Calculated properties

[GGA-PBE] ZnCd2S2Se [P3m1]: enthalpy of formation = -0.7 eV atom⁻¹
[PET-OMAD-S (machine-learned potential)] SiMoN2H4 [Amm2] (remark: doubtful: it includes the strain energy of another functional's geometry): enthalpy of formation = 0.0 eV atom⁻¹
[r²SCAN+rVV10] WNbS2Se2 [Pm]: density of states within about 0.2 eV of the Fermi energy = 0.370 states/eV per atom
[PET-OMat-S (machine-learned potential)] VTiZrN3 [P3m1]: Hill-averaged shear modulus GH = 126.8 GPa, VRH-averaged elastic modulus E = 324.3 GPa, elastic stiffness constant C11 = 383.8 GPa, elastic stiffness constant C12 = 137.2 GPa, elastic stiffness constant C13 = 194.4 GPa, elastic stiffness constant C33 = 388.8 GPa